* As substituting for Si at the (113) twin boundary in C54 TiSi2, substituting for Si 3.5 Å from the boundary plane, one solute atom per 0.72 nm², with a the shortest axis and c the longest: r2SCAN (remark: not checked against measurements) segregation energy from substitutional solution in the TiSi₂ bulk (negative when the solute is bound) 0.09 eV